Task: estimate the DFT-PBEsol result for cesium copper selenide (CsCuSe) in Cmcm (-2.4% uniaxial strain along [100]).
Answer: mean atomic volume 34.8 Å³/atom

Task: estimate the evGW@r2SCAN result for MgCd2S2Te in P3m1 (at 6 GPa).
Answer: calculated Eg (direct) 1.411 eV

Task: estimate the DFT (LDA) result for gold gallium selenide (AuGaSe2) in P42/m (+2% biaxial strain in the (110) plane, other dimensions held) (remark: doubtful: it relaxed to a cell whose proportions differ from the given one's by over 8%).
Answer: E(ε) − E(0) 2.927 meV/atom and average in-plane stress (σxx + σyy)/2 (tensile > 0) 0.930 GPa

Q: What does PET-OMat-S (machine-learned potential) give for the Ca-Cu-Ag compound Ca10CuAg in I4/mmm?
A: The lowest zone-centre optic mode frequency (negative when imaginary) is 48.94 1/cm.

Task: estimate the PET-OMAD-S (machine-learned potential) result for strontium gold arsenide (SrAuAs) in P63/mmc.
Answer: G_Hill 35.75 GPa, Hill Young's modulus EH 90.07 GPa, single-crystal elastic constant C11 144.7 GPa, single-crystal elastic constant C12 56.53 GPa, single-crystal elastic constant C13 31.05 GPa and single-crystal elastic constant C33 75.26 GPa

Q: What does DFT-HSE06 give for calcium tin telluride (CaSnTe2) in P1?
A: The calculated band gap is 0.41 eV.

Task: estimate the DFT-HSE06 result for the Y-Ga compound Y2Ga in I4/mmm.
Answer: calculated band gap 0.00 eV

Task: estimate the PET-OMat-S (machine-learned potential) result for hexagonal MnCoGe (+0.8% biaxial strain in the (10-10) plane).
Answer: E(ε) − E(0) 1.136 meV/atom and average in-plane stress (σxx + σyy)/2 (tensile > 0) 1.790 GPa

Q: What does HSE06+D3(BJ) give for HfZrSe2Te2 in C2/m?
A: The electronic density of states near the Fermi level (within about 0.2 eV) is 0.088 states/eV per atom.

Task: estimate the vdW-DF-cx result for Y2LaNi in P4mm.
Answer: mean atomic volume 25.9 Å³/atom

Task: estimate the DFT-r2SCAN result for CaNiF6 in R-3.
Answer: formation energy per atom -2.68 eV/atom

Q: What does DFT-PBEsol give for Sc2IrNi3 in R-3m?
A: The in-plane ρλ product is 9.864 10⁻¹⁶ Ω m², the ρλ product along [001] is 10.12 10⁻¹⁶ Ω m², the νH is 0.320, the polycrystalline longitudinal sound velocity is 5.531 km s⁻¹, the aggregate shear-wave velocity VS is 2.844 km s⁻¹ and the Debye temperature from elastic constants is 393.9 K.

Task: estimate the DFT (LDA) result for AgIn3As2S2 in P-4m2 (at 1.5 GPa).
Answer: lowest zone-centre optic mode frequency (negative when imaginary) 29.74 1/cm

Task: estimate the DFT-r2SCAN result for 2H-CuAlO2 in P63/mmc (-1% biaxial strain in the (11-20) plane).
Answer: relative change in the (11-20) interplanar spacing 0.557 %

Q: What does MACE-MPA-0 (machine-learned potential) give for KTlPdClBr3 in Pm?
A: The G_Hill is 4.84 GPa, the Hill Young's modulus EH is 12.33 GPa, the maximum zone-centre phonon frequency ω_max of the modelled cell is 285.5 1/cm, the ΔE_mix vs. Amm2 Tl2PdClBr3 and Amm2 K2PdClBr3 is -0.564 meV/atom, the νH is 0.273 and the polycrystalline longitudinal sound velocity is 1.956 km s⁻¹.

Task: estimate the GW (G₀W₀@r2SCAN) result for SbOCl2Br in C2/m.
Answer: calculated Eg (direct) 3.111 eV

Task: estimate the DFT-PBEsol result for strontium zinc fluoride (SrZn2F6) in C2/m (+2.4% biaxial strain in the (001) plane).
Answer: static dielectric constant 8.4

Task: estimate the PBEsol+DMFT result for NbMo2Si6 in C222.
Answer: calculated band gap 0.00 eV

Task: estimate the DFT-PBEsol result for KAlSiO4 in I-4.
Answer: static dielectric constant 5.8

Q: What does DFT-r2SCAN give for L12 Mg3In in Pm-3m?
A: The mean atomic volume is 22.2 Å³/atom.

Task: estimate the DFT-r2SCAN result for the Ti-V-Sn compound Ti2VSn in P4/mmm (on the lattice of Ti2TaSn).
Answer: in-plane ρλ product 15.33 10⁻¹⁶ Ω m² and ρλ product along [001] 11.12 10⁻¹⁶ Ω m²

Q: What does PET-MAD-S 1.6 (machine-learned potential) give for Mg2LaCuP3 in P63/mmc?
A: The bulk modulus B is 65 GPa.

Task: estimate the DFT-HSE06 result for the V-Pd-Ga compound VPdGa in P-62m.
Answer: magnetization M 0.77 μB per atom

Q: What does DFT-HSE06 give for platinum in R-3m?
A: The electronic density of states near the Fermi level (within about 0.2 eV) is 1.102 states/eV per atom and the Fermi velocity averaged over the Fermi surface is 5.821 10⁵ m/s.